Computed values

Q: What does B2GP-PLYP-D3(BJ)//ωB97X-D3(BJ) give for the AsBr + F⁺ + 2e⁻ channel in the electron ionization of gas-phase AsFBr (remark: not checked against measurements)?
A: The Eth (thermochemical, 0 K) is 21.64 eV.

Q: What does CCSD(T)//ωB97X-D3(BJ) give for the gas-phase dissociative ionization e⁻ + GeMe2Br → GeMeBr + CH3⁺ + 2 e⁻ (remark: not checked against measurements)?
A: The Eth (thermochemical, 0 K) is 11.51 eV.

Task: estimate the PBE0-D3(BJ)//ωB97X-D3(BJ) result for the gas-phase dissociative ionization e⁻ + Zr(NH2)(NMe2) → Zr(NMe2) + NH2⁺ + 2 e⁻ (remark: not checked against measurements; a ground state's spin is unsure).
Answer: Eth (thermochemical, 0 K) 15.42 eV

Q: What does ωB97M-V//ωB97X-D3(BJ) give for the gas-phase dissociative electron attachment e⁻ + Hdmae → dmae + H⁻ (parent molecule: 2-dimethylaminoethanol, dmae: 2-dimethylaminoethoxyl radical) (remark: not checked against measurements)?
A: The Eth (thermochemical, 0 K) is 3.64 eV.

Task: estimate the r2SCAN-D4//ωB97X-D3(BJ) result for the gas-phase ion-pair formation e⁻ + MoCl(CO)5 → MoCl(CO)4⁻ + CO⁺ + e⁻ (remark: not checked against measurements).
Answer: Eth (thermochemical, 0 K) 11.44 eV

Q: What does PBE0-D3(BJ)//ωB97X-D3(BJ) give for the gas-phase ion-pair formation e⁻ + Rh(allyl)(CO)2 → Rh(CO)2⁻ + allyl⁺ + e⁻ (remark: not checked against measurements)?
A: The Eth (thermochemical, 0 K) is 9.34 eV.

Task: estimate the ωB97M-V//ωB97X-D3(BJ) result for the gas-phase dissociative electron attachment e⁻ + Re(O)Me → ReO⁻ + CH3 (remark: not checked against measurements).
Answer: Eth (thermochemical, 0 K) 1.71 eV

Q: What does r2SCAN-D4//ωB97X-D3(BJ) give for the gas-phase electron-impact dissociative ionization e + Re(OH)3 → Re(OH)2⁺ + OH + 2e (remark: not checked against measurements; includes a large, rough spin-orbit shift; a ground state's spin is unsure)?
A: The Eth (thermochemical, 0 K) is 11.74 eV.